Calculated properties

Ti5Cu3 in No. 123
functional: r2SCAN meta-GGA
lattice parameter along the a axis: 2.896 Å
lattice parameter c: 14.25 Å

P2S3 in No. 31, free-standing 2D crystal, 1L
functional: HSE12s
theoretical electronic band gap: 3.60 eV

Ga2AlBAs4 in No. 8, neutral Cu interstitial (Cu_i), 48-atom simulation cell, with respect to the elemental phases
functional: r2SCAN meta-GGA
energy of formation: 1.93 eV

HfZr3Se4Te4 in Cm
functional: rVV10
electronic density of states near the Fermi level (within about 0.4 eV): 0.251 states/eV per atom

Mg6ZnAl in No. 12, neutral Mg antisite on the Al site (Mg_Al), 32-atom supercell
functional: r2SCAN meta-GGA
electronic density of states near the Fermi level (within about 0.4 eV): 0.359 states/eV per atom

palmierite-type Ba3V2O8, P substitutional on O (P_O) (5-fold site), doped with 12.5% phosphorus
functional: rMS-RPBEl
cell spin magnetic moment: 1 μ_B
largest local spin magnetic moment μ_spin: 0.344 μ_B

NiCu2Al2 in No. 160, Sn substitutional on Al (Sn_Al) (next to 6 Al and 6 Cu), 1/14 substitution
functional: r2SCAN meta-GGA
electronic density of states near the Fermi level (within about 0.4 eV): 0.465 states/eV per atom

Ba6Ni2S3O5 in C2
functional: GGA-PBEsol
mean nearest-neighbour distance of O: 1.824 Å
mean nearest-neighbour distance of S: 2.743 Å

Au4Ag5In (100) surface in No. 12, 21.7 Å thin film
functional: HSE12
theoretical electronic band gap: 0.00 eV

Cs2RbAsF6 (110) surface in No. 225, 13.3 Å thin film
functional: DFT-LDA
ionization energy: 5.51 eV

Ti2RuB2 in No. 127
functional: GGA-PBEsol
cell volume per atom: 10.7 A^3/atom

TiNbMo4 (100) surface in No. 65, 8.9 Å thin film
functional: r2SCAN meta-GGA
avg. NN distance rNN: 2.643 Å
film thickness (nucleus to nucleus): 6.629 Å
minimum interatomic distance: 2.588 Å

AlGeP in No. 156, In substitutional on Ge (In_Ge) (next to 1 Al and 3 Ge), 1/8 substitution
functional: GGA-PBEsol
theoretical energy of the lowest unoccupied state relative to the highest occupied state: 0.000 eV

MnFe3Co, (010) film, about 8 Å thick (on the ordered crystal's own axes), with Ni for the outermost Mn
functional: HSE06 hybrid DFT
electronic density of states near the Fermi level (within about 0.2 eV): 0.286 states/eV per atom
spin polarization ratio near the Fermi energy: -18.05 %
largest local spin magnetic moment μ_spin: 3.617 μ_B

MgSc3In2, (110)-oriented slab, film thickness ~8 Å
functional: WC
electronic density of states near the Fermi level (within about 0.2 eV): 1.329 states/eV per atom

Cu7PtAu in No. 44
functional: PET-OMAD-S (machine-learned potential)
cell volume per atom: 12.5 A^3/atom

WNiAl2 in No. 225, Cu substitutional on Ni (Cu_Ni), 1/8 substitution
functional: TM
electronic density of states near the Fermi level (within about 0.4 eV): 0.763 states/eV per atom

La2Zn3InAl4 in P-4m2, neutral In-on-Zn antisite (4-fold site), 30-atom cell, from the pure elements
functional: HSE06 hybrid DFT
remark: doubtful: it includes the strain energy of another functional's geometry
energy of formation: 0.26 eV

Hf5Co2Au in No. 140
functional: DFT-LDA
electronic density of states near the Fermi level (within about 0.4 eV): 1.020 states/eV per atom

WP2 in No. 12, neutral C interstitial (C_i), 36-atom supercell, W-rich conditions
functional: BEEF-vdW
remark: doubtful: it includes the strain energy of another functional's geometry
energy of formation: 3.37 eV

ScHf2N3 (10-10) surface in No. 164, 11.0 Å thin film
functional: mBEEF
remark: doubtful: it includes the strain energy of another functional's geometry
surface energy per unit area: 2.82 J/m²

Al2S3 in No. 12
functional: GW (G₀W₀@r2SCAN)
theoretical direct gap Eg,dir: 3.078 eV
experimental value: Al2S3 (P61): band gap 4.1 eV

Sc6Co3AsP2 in C2
functional: r2SCAN meta-GGA
electronic density of states near the Fermi level (within about 0.4 eV): 0.660 states/eV per atom
GH: 61.73 GPa
isotropic Young's modulus in the Voigt–Reuss–Hill (VRH) scheme: 156.8 GPa
E_mix (ref. Sc2CoAs and Sc2CoP, both Amm2): 2.464 meV per atom
Poisson's ratio (Hill): 0.270
aggregate compressional wave velocity VP: 6.375 km/s

TiAg, (101) film, about 14 Å thick
functional: HSEsol
electronic density of states near the Fermi level (within about 0.2 eV): 0.421 states/eV per atom